Calculated properties

Calculations on the reaction Ir(C2H4)2(Cp)* → Ir(cyclo[CCHCHCHCH])(C2H4)2* + H* on Ir(211) precovered with 7.7 O per nm² (in-plane cell area 1.82 nm²) with rev-vdW-DF2 (remark: this method missed its lab check on clean surfaces' barriers) yield an activation energy from the adsorbed reactant of 0.83 eV.

With RPBE//rev-vdW-DF2, we obtain for SiH4* ⟶ SiH3* + H* on a 2.7 nm⁻² Cp-precovered, Si-terminated CoSi2(111) surface (in-plane cell area 1.49 nm²) (remark: the barrier may be too high, as the path starts above the reactants' lowest state; the layer rearranges into a higher form than its reference, and a lower one may exist; the search may have missed a lower arrangement of the layer; the saddle is mainly another motion than the bond's breaking; the reactant is unbound in this method, so this means little) an activation energy from the adsorbed reactant of 0.64 eV.

Calculations on the reaction Rh(MeCp)(chd)* → Rh(cyclo[C(CH2)CHCHCHCH])(chd)* + H* on Rh(211) (chd: 1,3-cyclohexadiene) with rev-vdW-DF2 (remark: this method missed its lab check; an adsorbate's ring lies on the surface, and has nearly left its metal) yield an activation energy from the adsorbed reactant of 0.46 eV.

With RPBE//rev-vdW-DF2, we obtain for the decomposition of surface-bound CH3CH2OH to surface-bound CH3CHOH and H on Mo(110) with 3.6 coadsorbed PF3 per nm² (in-plane cell area 1.12 nm²) an activation energy from the adsorbed reactant of 1.05 eV, a reverse reaction barrier with respect to separately adsorbed products of 0.77 eV and a transition-state destabilisation relative to the clean surface, both energies referenced to the gas (positive = less stable) of -0.07 eV.

Calculations on the surface reaction Si2H6_ad → SiH3SiH2_ad + H_ad on Si-terminated MoSi2(112) (tetragonal phase) in the presence of 6.5 coadsorbed Br per nm² (in-plane cell area 1.24 nm²) with RPBE//rev-vdW-DF2 (remark: the surface itself rearranges; the layer has a lower arrangement that the search missed; the reactant is unbound in this method, so this means little) yield an activation energy from the adsorbed reactant of 1.79 eV.

With RPBE//rev-vdW-DF2, we obtain for Ni(CH2CHCH2)2* → Ni(CH2CHCH2)* + CH2CHCH2* on Ni/Si-terminated NiSi(111) with 2.6 Si/nm² preadsorbed (in-plane cell area 1.16 nm²) an activation energy from the adsorbed reactant of 0.32 eV, a saddle-point energy with respect to the gaseous reactant of -0.11 eV and a transition-state destabilisation relative to the clean surface, both energies referenced to the gas (positive = less stable) of 0.85 eV.

Calculations on the reaction SiH3N(CH3)2* → SiH2N(CH3)2* + H* on Si-terminated C54-TiSi2(111) precovered with 8.8 Br per nm² (1.36 nm² cell) with r²SCAN+rVV10//rev-vdW-DF2 (remark: the same calculation in rev-vdW-DF2 missed its lab check on clean surfaces' barriers; the surface itself rearranges; an adsorbed state may be short-lived; it may split as it lands; the layer has a lower arrangement that the search missed; the search may have missed a lower arrangement of the layer; may include a further rebuilding of the surface; the layer is metastable) yield an activation energy from the adsorbed reactant of 1.54 eV.

Calculations on the elementary step CH3NC(CH3)NCH2* → CH3NC(CH3)NCH* + H* at the Al/Ru-terminated (110) surface of RuAl with rev-vdW-DF2 (remark: this method missed its lab check) yield an activation energy from the adsorbed reactant of 0.07 eV and a saddle-point energy with respect to the gaseous reactant of -3.07 eV.